{"formula": "Fe2NiPd", "sg": "P4/mmm", "case": "(111) surface, ending in Fe2NiPd over Fe2NiPd", "xc": "r2SCAN meta-GGA", "outward relaxation of surface Fe atoms relative to the slab center [Å]": -0.03, "outward relaxation of surface Ni atoms relative to the slab center [Å]": -0.11, "outward relaxation of surface Pd atoms relative to the slab center [Å]": 0.02}
{"formula": "Bi4In2S9", "sg": "P-3c1", "case": "S vacancy, site 6f at 0.28 0 0.25, in the growth that favours it most", "xc": "r2SCAN+rVV10 with HSE06 band edges", "remark": "further charges may be stable", "ΔH_f (E_F = E_VBM + E_g/2) [eV]": 0.42}
{"formula": "ordered Mg0.5Cd0.5SiP2", "sg": "I-4", "case": "cobalt incorporated on the magnesium sublattice, in the growth regime where the defect forms most readily", "xc": "r2SCAN with HSE06 band edges", "defect formation energy at the valence band maximum (q = +3) [eV]": 1.78, "defect formation energy at the valence band maximum (q = +2) [eV]": 1.47, "defect formation energy at the valence band maximum (q = +1) [eV]": 1.01, "defect formation energy at the valence band maximum (q = 0) [eV]": 1.27, "defect formation energy at the valence band maximum (q = -1) [eV]": 2.85, "defect formation energy at the valence band maximum (q = -2) [eV]": 5.63}
{"formula": "MgSc5N6", "sg": "C2/m", "case": "(131) surface, ending in MgSc5N6 over MgSc5N6", "xc": "r2SCAN meta-GGA", "γ_surf [J/m^2]": 1.31}